DFT results

[r²SCAN] a-InGaZnO4 at a low density of 4.75 g/cm³, O atom (bonded to 2 In and 1 Zn at 1.93 to 2.12 Å), undefected host, quenched structure no. 4 (remark: such values missed their lab check; a learned potential made the glass): electric quadrupole coupling constant C_Q of the O-17 nucleus = 5.12 MHz, electric-field-gradient (EFG) asymmetry η = 0.04